Calculated properties

- BiSbS2I2 in Pmn2_1, no. 31: GLLB-SC calculated direct gap E_g,dir 2.900 eV
- CaY2Te3 (calcium yttrium telluride) in P-3m1, no. 164, (11-20) facet, slab thickness = 10.9 Å: hybrid DFT (HSE06) (remark: doubtful: it includes the strain energy of another functional's geometry) surface energy 0.72 J m-2